DFT results

Within r2SCAN, Ru substituting for Ni at the Σ3 (111)[1-10] symmetric tilt grain boundary in CsCl-type NiAl (1.76 at/nm² of solute) (remark: not checked against measurements) is found to have an E_seg (best site, relative to the matching site in bulk NiAl, negative if bound) of -0.18 eV.